DFT results

- indium zinc oxide (amorphous, 2 In per 1 Zn), In atom (with a share of the trapped electrons; neighbours O at 2.08, 2.18, 2.24 and 2.50 Å; nearest metal In at 2.88 Å; 1.33 Å from the defect) at an O vacancy (charge 0; the missing O was bonded to 3 In; nearest metals In at 1.3 Å, In at 1.7 Å, In at 3.4 Å, Zn at 3.5 Å and In at 3.5 Å): DFT-r2SCAN (remark: not checked against measurements; a learned potential made the glass; the structure isn't a minimum in HSE06; it may ionize in a larger cell; includes a lasting rearrangement of the glass; with the core hole its sign may differ) initial-state In 1s binding energy relative to the average for indium in the defect-free film -0.11 eV, initial-state contribution to the In 1s binding energy shift, referenced to the same atom with no defect present 0.13 eV
- indium zinc oxide (amorphous, 1 In per 1 Zn), In atom (bonded to 6 O; 3.60 Å from the defect) at an O vacancy (charge 0; the missing O was bonded to 2 In and 2 Zn; nearest metals In at 1.7 Å, In at 2.0 Å, Zn at 2.1 Å, Zn at 2.5 Å and In at 3.6 Å): DFT-r2SCAN (remark: not checked against measurements; a learned potential made the glass; with the core hole its sign may differ) initial-state In 1s binding energy relative to the average for indium in the defect-free film -0.08 eV, initial-state contribution to the In 1s binding energy shift, referenced to the same atom with no defect present -0.06 eV
- indium gallium oxide (amorphous, 1 In per 1 Ga), In atom (bonded to 5 O; to 6 O without the defect; 1.96 Å from the defect) at an O vacancy (charge +2; the missing O was bonded to 3 In and 1 Ga; nearest metals In at 2.0 Å, In at 2.1 Å, Ga at 2.3 Å, In at 2.5 Å and Ga at 3.3 Å): DFT-r2SCAN (remark: not checked against measurements; a learned potential made the glass; without the cell's charged background, about 0.2 eV higher per unit of positive charge; with the core hole its sign may differ) initial-state In 1s binding energy relative to the average for indium in the defect-free film 0.31 eV, initial-state contribution to the In 1s binding energy shift, referenced to the same atom with no defect present 0.37 eV
- amorphous In-Ga oxide (In:Ga = 1:5), In atom (bonded to 5 O; 2.90 Å from the defect) at interstitial H (charge -1; as H on metal; nearest metals Ga at 1.6 Å, Ga at 2.1 Å, In at 2.9 Å, Ga at 3.0 Å and Ga at 3.0 Å): DFT-r2SCAN (remark: not checked against measurements; a learned potential made the glass; usually not the lowest form at this charge; without the cell's charged background, about 0.2 eV higher per unit of positive charge; with the core hole its sign may differ) initial-state In 1s binding energy relative to the average for indium in the defect-free film 0.54 eV, initial-state contribution to the In 1s binding energy shift, referenced to the same atom with no defect present -0.02 eV
- underdense amorphous InGaZnO4 of density 5.53 g/cm³, In atom (bonded to 5 O; 3.65 Å from the defect) at two interstitial H from a split H2 (charge 0; as one H on metal and a hydroxyl; the metals nearest to either H are Zn at 1.6 Å, Ga at 2.4 Å, Zn at 2.5 Å, Ga at 2.6 Å and Zn at 2.7 Å): DFT-r2SCAN (remark: not checked against measurements; a learned potential made the glass; with the core hole its sign may differ) initial-state In 1s binding energy relative to the average for indium in the defect-free film -0.16 eV, initial-state contribution to the In 1s binding energy shift, referenced to the same atom with no defect present -0.21 eV
- amorphous In-Ga-Zn-O (In:Ga:Zn = 4:1:1), In atom (bonded to 6 O; 3.49 Å from the defect) at interstitial H (charge -1; as H on metal; nearest metals In at 1.8 Å, In at 3.1 Å, In at 3.4 Å, In at 3.5 Å and In at 3.5 Å): DFT-r2SCAN (remark: not checked against measurements; a learned potential made the glass; usually not the lowest form at this charge; without the cell's charged background, about 0.2 eV higher per unit of positive charge; with the core hole its sign may differ) initial-state In 1s binding energy relative to the average for indium in the defect-free film -0.09 eV, initial-state contribution to the In 1s binding energy shift, referenced to the same atom with no defect present -0.03 eV
- indium zinc oxide (amorphous, 1 In per 3 Zn), In atom (with a share of the trapped electrons; neighbours O at 2.13, 2.16 and 2.18 Å; nearest metal Zn at 2.53 Å; 2.2 Å from the defect) at an O vacancy holding one H (charge -1; as H on metal; the missing O was bonded to 2 In and 2 Zn; nearest metals Zn at 2.1 Å, In at 2.2 Å, In at 2.3 Å, Zn at 2.8 Å and Zn at 3.0 Å): DFT-r2SCAN (remark: not checked against measurements; a learned potential made the glass; it may ionize in a larger cell; metals trap two of the electrons, and in HSE06 such forms are almost never as stable as charge +1; without the cell's charged background, about 0.2 eV higher per unit of positive charge; with the core hole its sign may differ) initial-state In 1s binding energy relative to the average for indium in the defect-free film 0.03 eV, initial-state contribution to the In 1s binding energy shift, referenced to the same atom with no defect present -0.07 eV
- indium gallium oxide (amorphous, 3 In per 1 Ga), In atom (bonded to 6 O; 3.63 Å from the defect) at interstitial H (charge -1; as H on metal; nearest metals In at 1.7 Å, In at 2.1 Å, In at 2.9 Å, Ga at 3.0 Å and In at 3.6 Å): DFT-r2SCAN (remark: not checked against measurements; a learned potential made the glass; usually not the lowest form at this charge; includes a lasting rearrangement of the glass; without the cell's charged background, about 0.2 eV higher per unit of positive charge; with the core hole its sign may differ) initial-state In 1s binding energy relative to the average for indium in the defect-free film -0.10 eV, initial-state contribution to the In 1s binding energy shift, referenced to the same atom with no defect present 0.16 eV